Computed values

LC-ωPBE-D3(BJ)/SMD//B3LYP-D4 run on Ti-O scission by HOAc (aqueous, TiO2 modeled as the cluster Ti(OH)3-OTi(OH)3), 3 additional explicit H₂O, etchant at 1 mol L⁻¹, path starting with binding of the new group at the metal center (remark: this method missed its lab check; the change with temperature is unreliable; rough, as its top isn't a saddle; B3LYP-D4 and ωB97M-V disagree, so the saddle may be misplaced; the metal has fewer neighbors than in many solids, so may react far more easily than its film; the metal may hold too few waters; ωB97M-V's barriers on metals are below measured ones; forms with a further bridge, which can be much lower, were left out) finished: log10 of the Eyring rate constant per bond (s⁻¹) at 80 °C and 1 M etchant = 7.0
harmonic transition-state theory on optB88-vdW//rev-vdW-DF2 run on SiBr2I2* ⟶ SiBr2I* + I* on the Si-terminated ZrSi2(021) surface (c < a < b) (remark: the same calculation in rev-vdW-DF2 missed its lab check on barriers) finished: log10 of the forward rate coefficient in s⁻¹ at 200 °C = 12.4, log10 of the forward rate coefficient in s⁻¹ at 300 °C = 12.4, log10 of the forward rate coefficient in s⁻¹ at 400 °C = 12.4, log10(k_rev/s⁻¹) at 300 °C, per site at unit coverages = -2.1, log10 of the reactive sticking coefficient at 300 °C = 0.0
hybrid DFT (HSE06) run on InAl3As4 [P-43m], interstitial Ru, an ordered alloy (remark: a lower state may be missing; a charge may not be stable; this method missed its lab check) finished: lowest value of q among the stable charge states = -2 e
PBEsol on HSE06 geometries run on 4H-SiC, Al_Si–Sc_Si pair, 4H polytype, Si(h) and Si(k) sites, q = -1, S = 1/2, symmetry ~Cs finished: sum of Al atomic spin populations = 0.01 electrons, sum of C atomic spin populations = 0.84 electrons, sum of Sc atomic spin populations = 0.10 electrons, sum of Si atomic spin populations = 0.06 electrons